We ran PET-OMat-S (machine-learned potential) on A15 PtMo₃ [Pm-3n] and found that its shear modulus (VRH average) is 75.74 GPa, its E_Hill is 206.2 GPa, its elastic stiffness c11 is 398.3 GPa, its elastic stiffness c12 is 171.6 GPa, its elastic stiffness c44 is 57.53 GPa and its Voigt-Reuss-Hill Poisson ratio ν_VRH is 0.361.